Simulation summary

According to DFT (r2SCAN), IrO6YZr in P21/c has an average volume per atom of 12.3 A^3/atom.

According to DFT (r2SCAN), Lu2OsReRu8Sn5Ta3 in P1 has a total magnetic moment per atom of 0.00 Bohr magnetons per atom.